Formula & System & Theory & Remark & Ionic dipole moment per unit volume from formal charges [μC/cm2] \\
\hline
rutile TiO₂ with 2 Ti replaced by Al and 1 oxygen vacancy in a supercell of 8 formula units & (101) film held at 50% of the full epitaxial strain for a SnO₂ substrate, most favorable configuration found, space group P1, ideal rutile coordinate system & r2SCAN+rVV10 & not checked against measurements; the cell is polar, so this may be a frozen ferroelectric's response; undoped rutile TiO2 comes out much too soft; includes local shifts around the defects & 16.3 \\